First-principles data

Ge3TeS2 in P3m1 by rev-vdW-DF2 -> mean atomic volume 23 Å³ per atom
ScZr3N in Pmn21 by DFT-r2SCAN -> particle elongation (Gibbs–Wulff construction) 1.05, equilibrium morphology flatness 1.148, area fraction of the dominant facet family in the Wulff shape 38 %, mean surface energy of the equilibrium morphology 1.72 J/m², E_f of a 5 nm nanoparticle -0.549 eV per atom, sphericity Ψ of the equilibrium particle shape 0.95
La2C in R-3m by optB86b-vdW -> theoretical density 5.97 g/cm^3, ΔE vs. competing phases -9 meV per atom, density of states at the Fermi level 0.65 per eV per atom
Sr3Sb2Te2S4 in R-3m by DFT-HSE06 -> computed band gap Eg 1.4 eV
SrGaSn(10-14) in P6_3/mmc by r²SCAN+rVV10 -> electron work function 3.8 eV
LiTaTeO6(11-23) in R3 by DFT-PBEsol (remark: may be polar) -> γ_surf 1.3 J/m²
Ca7MgNb8F48 in P-1 by DFT-r2SCAN (remark: the magnetic order is undecided) -> net spin moment 0.1 μB per atom
Sc4Ge3(310) in I-43d by DFT-r2SCAN -> γ_surf 1.5 J/m²